Simulation summary

Task: estimate the r2SCAN+rVV10 result for layered hexagonal (held flat) AlN with Er on 33.3% of the cation sites (stress-free, one quasi-random Al32Er16N48 cell).
Answer: effective coordination number of Al 4.1, mean bond length around Al 1.963 angstrom, effective coordination number of Er 4.7, mean bond length around Er 2.232 angstrom, effective coordination number of N 3.9 and mean bond length around N 2.021 angstrom

Task: estimate the r2SCAN result for an O vacancy holding one H (charge -1; with two electrons trapped on metals) in a-GaZnO (Ga:Zn = 1:1) (remark: not checked against measurements; a learned potential made the glass; without the cell's charged background, about 0.2 eV higher per unit of positive charge; with the core hole its sign may differ; most sites are probably less stable than at charge +1).
Answer: mean of 6 per-site averages of the initial-state O 1s XPS binding energy shift for oxygen within 4 Å of the defect, with respect to the same atoms in its absence -0.15 eV, initial-state O 1s core-electron binding energy shift (ΔCEBE) from the same atoms in the defect-free host, averaged over O within 4 Å of the defect, minimum of 6 sites sampled -0.21 eV and maximum over 6 defect sites of the mean initial-state O 1s core-level binding-energy shift of O atoms within 4 Å of the defect, relative to the same atoms without the defect -0.01 eV

Task: estimate the ωB97M-V//r2SCAN+rVV10 result for the etch step (*Si)2(*SiH)SiH + H2O(g) + H2O(g) → (*Si)2SiH(OH) + *SiH2 + H2O(g) (H2O breaking the Si-Si dimer bond, with a second H2O as the proton's relay) on Si(100) 2×1 with both atoms of every dimer bearing one H (1.18 nm² cell) (remark: r2SCAN+rVV10 missed its lab check on barriers).
Answer: activation energy Ea, referenced to the adsorbed state 1.29 eV, ETS relative to the separated reactants 0.73 eV and reverse barrier from the adsorbed products 1.90 eV

Q: What does ωB97M-V//ωB97X-D3(BJ) give for F atom loss from gaseous CH2FCN to form CH2CN (parent molecule: fluoroacetonitrile) (remark: not checked against measurements)?
A: The bond strength (BDE, 0 K) is 4.21 eV.